ordered In0.4Ga0.6P0.8As0.2 (Cm) (pressure: 4 GPa) was studied in vdW-DF-cx, where its reciprocal of the direction-averaged inverse hole effective mass equals 0.186 mₑ. Within LDA, FeTa2TeS5 (Cm) is found to have an average DOS within approximately ±0.2 eV of the Fermi level of 0.501 states/eV per atom, a spin polarization around the Fermi energy of -67.05 % and a largest local magnetic moment (spin contribution) of 2.160 Bohr magnetons. Cs2Te3 (Cmc21) (-1% axial strain in the [100] direction) was studied in r2SCAN, where its CBM effective mass equals 0.43 mₑ. Mn2Co2Al7 (C2/m) (+2% biaxial strain in (001), no Poisson relaxation) was studied in PBEsol (remark: doubtful: this method may have relaxed the cell to another structure than the given one), where its average DOS within approximately ±0.4 eV of the Fermi level equals 0.692 states/eV per atom, its spin polarization around the Fermi energy equals -4.61 % and its largest local magnetic moment (spin contribution) equals 0.150 Bohr magnetons.